Simulation summary

Within r²SCAN, Lu3Fe2Si3 [Cmcm] is found to have a formation energy of -0.65 eV/atom.

HgZn₂S₃ [Imm2] was studied in HSE, where its formation energy equals -0.72 eV/atom.

Within r²SCAN, Ag2ZnIn7 [I4/mmm] is found to have a formation energy of 0.01 eV/atom.

Within r²SCANh, Ca₆La₆ScAl₁₂Hf₆SbO₄₈ [R3̄] is found to have a formation energy of -3.52 eV/atom.

Within r²SCAN+rVV10, hafnium silicon telluride [P4/nmm] is found to have a formation energy of -0.81 eV/atom.

SrZrSeS₂ [Pnma] was studied in r²SCANh, where its formation energy equals -2.04 eV/atom.

Within r²SCAN, ordered K₀.₅Na₀.₅VWO₆ [Pc] is found to have a formation energy of -2.41 eV/atom.

La₂RhCN₂ [Immm] was studied in r²SCAN+rVV10, where its formation energy equals -0.83 eV/atom.

Within optB86b-vdW, titanium(II) chloride [P6₃/mmc] is found to have a formation energy of -1.77 eV/atom. Experimentally, TiCl2 (P-3m1) has a formation enthalpy of -515.5 kJ/mol (298.15 K).

Ti₃Sn₂O₁₀ [Pbcn] was studied in r²SCAN, where its formation energy equals -2.72 eV/atom.

Within r²SCAN, AgAu₄I₅ [C2] is found to have a formation energy of -0.10 eV/atom.

CaBe₂N₂ [I4/mcm] was studied in r²SCAN, where its formation energy equals -1.27 eV/atom.

Within r²SCANh, Mg₁₂HfV₄O₁₈ [P2/m] is found to have a formation energy of -2.92 eV/atom.

Hg₂ZnTe₃ [Cc] was studied in r²SCAN, where its formation energy equals -0.32 eV/atom.

CdTe₃ [C2/c] was studied in r²SCAN+rVV10, where its formation energy equals -0.15 eV/atom.

Within r²SCAN+rVV10, TlPd₂Se₃ [P3̄m1] is found to have a formation energy of -0.44 eV/atom.

Ag3CdIn4 [R-3m] was studied in r²SCAN+rVV10, where its formation energy equals 0.02 eV/atom.

Within r²SCAN+U, Ca2FeOsO6 [P21/m] is found to have a formation energy of -2.29 eV/atom.

MoNiB [Pnma] was studied in r²SCAN, where its formation energy equals -0.40 eV/atom.

Within HSE, K₃NaLi₂P₁₈ [P1] is found to have a formation energy of -0.36 eV/atom.

Within r²SCAN, CuB₃SeS₃ [C2/m] is found to have a formation energy of -0.31 eV/atom.

TiReAl₂ [Fm3̄m] was studied in r²SCAN, where its formation energy equals -0.25 eV/atom.

Li₁₅Mg₉Pd₁₁AgSn₁₂ [P3m1] was studied in GGA-PBEsol, where its formation energy equals -0.59 eV/atom.

wurtzite cadmium(II) selenide was studied in r²SCAN+rVV10, where its formation energy equals -0.73 eV/atom. Measurements on CdSe (P63mc) find a formation enthalpy of -143.1 kJ/mol (α, 298.15 K, selected value from second and third law evaluations, vapour pressure and EMF).

tricopper silicide [I4/mmm] was studied in GGA-PBEsol, where its formation energy equals -0.10 eV/atom. As measured, Cu3Si (phase not stated) has a formation enthalpy of -13.6 kJ/mol.

LiIn₂S₄ [Fd3̄m] was studied in DFT-LDA, where its formation energy equals -0.64 eV/atom.

MgRh₂TiO₆ [R3] was studied in r²SCAN+U, where its formation energy equals -2.10 eV/atom.

Within r²SCAN+rVV10, Tl₂Hg₂ZnS₄ [C2/c] is found to have a formation energy of -0.46 eV/atom.

osmium diselenide [Pa3̄] was studied in r²SCAN, where its formation energy equals -0.27 eV/atom. As measured, it has a formation enthalpy of -120.1 kJ/mol (298.15 K).

SrC₆F [P6₃/mmc] was studied in r²SCAN, where its formation energy equals -0.81 eV/atom.

sodium fluoroberyllate [Ama2] was studied in r²SCAN, where its formation energy equals -3.24 eV/atom.

Ta₂MoFe [Fm3̄m] was studied in r²SCAN, where its formation energy equals -0.09 eV/atom.